Formula	Symmetry	Theory	Result
monoclinic KNF5	C2/m, No. 12	HSE	sizes of the largest moments within atomic spheres (F) 0.49 μB
monoclinic CeHfF7	P2_1, No. 4	HSE	sizes of the largest moments within atomic spheres (Ce) 0.94 μB
rhombohedral ZnInF6	R-3, No. 148	HSE	sizes of the largest moments within atomic spheres (Zn) 0.32 μB; sizes of the largest moments within atomic spheres (F) 0.17 μB
monoclinic C10H12CuN8S2	P2_1/c, No. 14	HSE	sizes of the largest moments within atomic spheres (Cu) 0.74 μB
3R-LiTiS2	R-3m	HSE	sizes of the largest moments within atomic spheres (Ti) 0.79 μB
triclinic Li6CuB4O10	P-1, No. 2	HSE	sizes of the largest moments within atomic spheres (Cu) 0.75 μB
monoclinic Tl2UI2Br4	C2/m, No. 12	HSE	sizes of the largest moments within atomic spheres (U) 1.94 μB
tetragonal CuNi2F6	P4_2/mnm, No. 136	HSE	sizes of the largest moments within atomic spheres (Ni) 1.75 μB; sizes of the largest moments within atomic spheres (Cu) 0.84 μB